Computed values

hybrid DFT (HSE06) predicts that a defect pair of an Y dopant on a Zr site and an Al dopant on a Zr site (Y_Zr–Al_Zr) in baddeleyite (zirconia) (charge -1, spin 1/2, about C1 symmetry, nucleus: Zr with 7 O at 2.08 to 2.22 Å, 3.2 Å from the atom with the most spin) (remark: this charge is never the stable one; the isotropic part lacks core polarization) has a ⁹¹Zr anisotropic hyperfine coupling constant b (A∥ = a + 2b) of 0.22 MHz. PBE0-D3(BJ)/SMD//B3LYP-D4 with no outer waters and a literature proton hydration energy gives the acid-base equilibrium [Ni(C10H13N2O8)]⁻ + H2O ⇌ H⁺ + [Ni(C10H12N2O8)(H2O)]²⁻ in water (ligand, in any protonation state: ethylenediaminetetraacetate) (remark: the same calculation in ωB97M-V/SMD missed its lab check; the method's mean absolute error on like measurements is 4.1 log units; a species may have a lower form) a negative base-10 logarithm of the acid dissociation constant at 25 °C of 5.6. one-shot HSE06 on r2SCAN+rVV10 orbitals and geometries gives a free-standing (-111) film of 6 cation layers cut from monoclinic (P21/c) ZrO2 (bare, doped with 1 Sn for Zr per 44 Å² cell, dopants in the outermost cation layer) (remark: not checked against measurements) a solution energy (taking up rutile SnO2 and giving off monoclinic ZrO2) of 0.300 eV per Sn. hybrid DFT (HSE06) predicts that a defect pair of a missing Al atom and a Hf dopant on an Al site (V_Al–Hf_Al) in α-alumina (charge +1, spin 3/2, about C1 symmetry, nucleus: O with 3 Al at 1.87 to 1.95 Å, with the most spin) (remark: the ground state is unsure) has an isotropic part of the ¹⁷O hyperfine tensor of -16.8 MHz, an anisotropic part b of the ¹⁷O hyperfine interaction (A∥ = a_iso + 2b) of -41.2 MHz, a C_Q(¹⁷O) of -13.3 MHz, a quadrupole asymmetry parameter of 0.19, a net spin within the atom's Voronoi cell of 0.804 electrons and a s-orbital spin population in the atom's PAW sphere of 0.012 electrons. HISS predicts that near-interface O vacancy in SiO2/Si(111) (1.9 Å into a-SiO2 from interface 1, 2 Si neighbors, E_F = E_VBM(Si), O2 molecule reference) (remark: one site in one model; not checked against measurements) has an E_f (q = 0) of 5.39 eV. DFT (r2SCAN) gives an In atom (bonded to 5 O; 2.78 Å from the defect) at interstitial H (charge +1; as a hydroxyl; nearest metals Zn at 2.3 Å, In at 2.6 Å, In at 2.7 Å, In at 2.7 Å and In at 2.8 Å) in amorphous InZnO_x (In/Zn = 2/1) (remark: not checked against measurements; a learned potential made the glass; the structure isn't a minimum in HSE06; without the cell's charged background, about 0.2 eV higher per unit of positive charge; with the core hole its sign may differ) an initial-state In 1s core-level binding energy shift relative to the In average in the defect-free film of 0.23 eV and an initial-state In 1s core-level binding energy shift relative to the same atom in the defect-free structure of 0.21 eV. hybrid DFT (HSE06) gives interstitial O near the interface of amorphous Al2O3 on amorphous SiO2 (0.9 Å into the amorphous Al2O3 from interface 2, bonded to 4 Al at charge +2, bonded to 4 Al at charge -2) (remark: one site in one model; the defect moves or rebonds away from this site; this method missed its lab check; includes rebonding) a ΔQ (0/-2) of 9.5 amu^½ Å. PBEsol ΔSCF on r2SCAN+rVV10 geometries gives a Si atom (bonded to H and 3 Cl, and to O of the surface) of intact adsorbed SiHCl3 on hydroxylated anatase TiO2(001), with 4.7 terminal OH per nm² (coverage 0.78 per nm²) (remark: its lab check passed, but had no case like this; the real surface's full reconstruction is left out) a Si 2p3/2 core ionization energy (relative to the vacuum level of the surface with no adsorbate, calibrated using one experimental peak) of 107.85 eV. DFT (r2SCAN) gives cleavage along the (-201) plane of gallium oxide (C2/m) (β-Ga2O3 type, a > c > b, monoclinic angle 104°, cut across a 1.07 Å interlayer spacing, Ga termination on both faces) a largest local moment μ_max for a cleavage gap opened by 3.6 Å without relaxation of 0.14 Bohr magnetons and a maximum atomic moment m_max in the large-separation limit of rigid cleavage of 0.18 Bohr magnetons. DFT (r2SCAN) gives a Zn atom (with a share of the trapped electrons; neighbours O at 1.95, 2.04 and 2.06 Å; nearest metal Zn at 2.46 Å; 1.81 Å from the defect) at an O vacancy (charge 0; the missing O was bonded to 4 Zn; nearest metals Zn at 1.7 Å, Zn at 1.7 Å, Zn at 1.8 Å, Zn at 2.4 Å and Zn at 3.2 Å) in amorphous InZnO_x (In/Zn = 1/5) (remark: such values missed their lab check; a learned potential made the glass) a ⁶⁷Zn quadrupole coupling constant (C_Q) of 16.5 MHz and a η (EFG) of 0.78. HISS gives a defect pair of a H interstitial defect and a N dopant on an O site (H_i–N_O) in bixbyite indium oxide (spin magnetic moments of 1 and 0 μB in charge states +3 and +2, respectively, metastable in charge state +2) (remark: it has rearranged away from the named sites; one charge is never the lowest (negative U); the pair isn't bound at some charges; such values missed their lab check) a ΔE_rel at q = +3, initial geometry q = +2 of 1.45 eV, a Huang-Rhys parameter for charge state +3, from the relaxed geometry of charge state +2 of 51, an effective phonon energy at charge +3, +3/+2 configuration coordinate of 26 meV, a ΔE_rel at q = +2, initial geometry q = +3 of 1.63 eV, a Huang-Rhys parameter for charge state +2, from the relaxed geometry of charge state +3 of 49 and an effective phonon energy at charge +2, +3/+2 configuration coordinate of 31 meV. r2SCAN+rVV10 predicts that a C atom (bonded to H, 2 C and Ru, and to Pd of the surface) of intact adsorbed Ru(EtCp)2 on bare Pd(111) (coverage 0.95 per nm²) (remark: partly dissociated, with a bond stretched by over 18%) has a length of the C–H bond of 1.10 Å, a r(C-C) of 1.44 Å, a length of the C–Ru bond of 2.32 Å, an adsorbate–substrate bond distance d(C–Pd) of 2.42 Å and a height along the surface normal, measured from the adsorbate-free slab's topmost heavy atom of 2.5 Å. DFT (PBEsol) gives Co hopping along the coincidence-site interface of Cu(111) with Si-terminated cubic 3C-SiC(111) (near-coincidence 13:9 cell, rotated through 13.9°, SiC layer under -1.4% and -1.4% in-plane strain) (remark: the same calculation in r2SCAN missed its lab check; an idealized interface) a migration barrier of the Co_Cu–V_Cu complex in the [-101] direction of 1.08 eV, a migration barrier of the Co_Cu–V_Cu complex in the [1-21] direction of 1.08 eV, a cobalt interstitial or interstitialcy migration barrier in the [-101] direction of 1.52 eV and a cobalt interstitial or interstitialcy migration barrier in the [1-21] direction of 1.52 eV. DFT (r2SCAN) gives the recoil ejection of HfCl from the surface of initially bare amorphous HfO2, then modified (O replaced by 2 Cl: 2.5 per nm²) (kick along the outward normal to the group HfCl as a whole with ligands that it shared with its neighbours, which has 3 Hf-O, 3 Hf-Cl and 1 Cl-Hf bonds to the surface and whose Hf lies 3.63 Å below the highest atom, 1.19 nm² cell at 0 K) (remark: a learned potential made the glass) a mean d_Hf-O to the surface prior to the kick of 1.98 Å, a mean d_Hf-Cl to the surface prior to the kick of 2.78 Å, a length of the Cl-Hf bond anchoring it to the surface prior to recoil of 2.62 Å, a length of the group's internal Hf-Cl bond before the kick of 2.60 Å, a net Bader charge on the group before the kick of 1.86 e and a Bader effective charge of the struck hafnium atom before momentum transfer of 2.52 e. RPBE on r2SCAN geometries predicts that Sc diffusion via vacancies in iridium oxide (P42/mnm) (Ir sublattice, paired with V_Ir, rich limits at the elemental references or the onset of spontaneous vacancy formation, other compounds not considered) (remark: the same calculation in r2SCAN missed its lab check; diffusion in real samples may be far faster) has an Ir-rich activation energy for diffusion via equilibrium vacancies of 6.20 eV and an O-rich activation energy for diffusion via equilibrium vacancies of 4.38 eV. rev-vdW-DF2 gives migration of atomic boron into the Al-terminated (001) face of θ-phase CuAl2 (boron at 1.4 atoms per nm², moving from its lowest energy minimum at depths up to 2.15 Å to its lowest at depths of 2.15 to 5 Å) (remark: not checked against measurements) an E_a (overall, without ZPE) of 0.35 eV, a zero-point vibrational energy (ZPVE) correction to the barrier height of -0.02 eV and a kinetic prefactor (300 °C) of 7.8e+12 s⁻¹. optB86b-vdW on r2SCAN geometries predicts that Cu diffusion via vacancies in dinickel silicide (Pnma) (Ni sublattice, paired with V_Ni, lattice parameters b < a < c, rich limits at the elemental references or the onset of spontaneous vacancy formation, other compounds not considered) (remark: the same calculation in r2SCAN missed its lab check; diffusion in real samples may be far faster) has a Ni-rich activation energy for diffusion via equilibrium vacancies of 2.24 eV and a Si-rich activation energy for diffusion via equilibrium vacancies of 1.43 eV. DFT (r2SCAN) gives an extra Fe atom in hydrogenated amorphous silicon nitride (SiN:H) with 20% H (Fermi level at mid-gap) (remark: not checked against measurements; the glass is a bond-switching model; no lower charge was tried; the guest binds to a flaw of the glass in some cells) a thermodynamically stable charge state of 0.00 e. optB88-vdW//rev-vdW-DF2 predicts that the reaction Ru(C2H5)Cp(CO)2* → Ru(C2H5)(CO)2* + (Cp)* on Ru(10-15) precovered with 4.1 C2H5 per nm² (surface cell area 1.69 nm²) (remark: the same calculation in rev-vdW-DF2 missed its lab check on clean surfaces' barriers; the barrier may be far too high, as the path may not begin at the reactant's lowest pose; the saddle has no imaginary mode on a rigid slab; DFT didn't follow the whole path) has an E_a from the adsorbed reactant of 0.95 eV. DFT (r2SCAN) predicts that a defect pair of a S dopant on a N site and a Ca dopant on a Ga site (S_N–Ca_Ga) in gallium nitride (charge 0, C3v symmetry, local vibrational mode: the 2nd highest of 2, mainly a stretch of Ga-S, degenerate, in a phonon gap) (remark: its lab check passed, but had no case like this) has a harmonic frequency shift Δω for ³⁴S relative to ³²S at the defect's sulfur site of -8.8 cm^-1. DFT (r2SCAN) predicts that an added W atom in zirconium diboride (P6/mmm) (on a B site, having kicked out the B atom) has a magnetic moment on the W atom of 0 Bohr magnetons, a relaxation volume ΔV_rel of 32.7 Å³ and a minimum W-B distance of 2.01 Å. r2SCAN-D4/SMD//B3LYP-D4 gives the Si–H bond-breaking reaction of the model silicon cluster Si(SiH3)3-H with OH⁻ in water (2 additional explicit H₂O, etchant at 1 mol L⁻¹, alternative pathway (associative) rather than the lowest found) (remark: this method missed its lab check) a Gibbs free energy of activation ΔG‡ at 25 °C for the greatest climb from the reactants or any previously reached minimum of 61.0 kJ/mol. HSE06-D3(BJ)//r2SCAN+rVV10 gives the etch step (*O)3Si(OH) + HF(g) + NH3(g) → (*O)3SiF + H2O(g) + NH3(g) (HF replacing OH, with NH3 as the proton's relay) on α-quartz SiO2(10-10) with 7.6 vicinal silanols per nm² (1.31 nm² cell) (remark: the saddle covers only a later part of the step) a calculated electronic gap of the thin slab model at the TS geometry, counting surface states of 7.19 eV. hybrid DFT (HSE06) gives Ga on C's site in C (Fd-3m) (charge 0, spin 1/2, about C3v symmetry, nucleus: C with 4 C at 1.52 to 1.56 Å, 4.17 Å from the atom with the most spin, mean of 3 alike) an A(¹³C) principal value (smallest in magnitude) of -0.07 MHz, a middle principal component of the carbon-13 HFC tensor (ordered by magnitude) of 0.13 MHz, a largest-magnitude principal component of the carbon-13 HFC tensor of 7.53 MHz and a core contribution to A_iso(¹³C) of -2.46 MHz.